DFT results

formula; space group; theory; energy of mixing ΔE_mix (reference states: MgSe and MgTe, both in space group Fm3̄m) [meV/atom]
Mg4TeSe3; Pm-3m; r²SCAN-L; 43.50